1. GaAlSb$_{2}$ in P$\bar{4}$m2, no. 115, $\mathrm{As_{Ga}}$ defect, an ordered alloy: HSE06 minimum As–Sb interatomic distance in charge state +2 2.68 angstrom, Δr(As) from the lattice site, q = +2 0.01 angstrom